Task: estimate the HSE06 result for Fr2ScAgCl6(110) (No. 225) (7.3 Å film).
Answer: ionization potential 7.66 eV

Task: estimate the PBEsol result for InGa4As5(100) (No. 119) (6.1 Å film).
Answer: ionization potential 4.87 eV